Computed values

Task: estimate the optB86b-vdW on r2SCAN geometries result for Ga substituting for N (GaN) in tetragonal N3Nb4 in I4/mmm (lowest of the nonequivalent sites, elemental-reference or zero-vacancy-energy bounds for the rich limits, equilibrium with other compounds disregarded) (remark: not checked against measurements).
Answer: defect formation energy of dissolved Ga, Nb-rich chemical potentials, bulk Ga reference 3.73 eV and defect formation energy of dissolved Ga, N-rich chemical potentials, bulk Ga reference 6.41 eV

Q: What does RPBE on rescaled r2SCAN geometries give for I in an interstitial position (I(i)) in cubic HfN in Fm-3m (ground-state site, kick-out geometry with I on the N site, I neighbors: 6 Hf and 12 N, matrix N shifted off-lattice, I source gas: I2) (remark: not checked against measurements; the lowest interstitial has a host atom off its site, which may take a high barrier to reach; the small cell strains the interstitial, raising its energy)?
A: The energy of solution ΔE_sol (ZPE not included) is 13.62 eV and the dissolution energy with r2SCAN zero-point correction is 13.66 eV.

Task: estimate the RPBE on rescaled r2SCAN geometries result for the B–vacancy complex in cubic W in Pm-3n (preferred of the inequivalent W sites, B surrounded by 8 W, including vacancy formation, B from B2H6 with evolution of H2) (remark: not checked against measurements).
Answer: energy of solution ΔE_sol (ZPE not included) 2.43 eV and dissolution energy with r2SCAN zero-point correction 2.07 eV

Task: estimate the HSE06 on r2SCAN geometries result for a-SiO2 (1 OH : 6 Si) with a single Ge interstitial (q = +2, midgap Fermi level, mean over the most stable site in each supercell) (remark: not checked against measurements; the glass is a bond-switching model).
Answer: solution energy relative to a free Ge atom -1.20 eV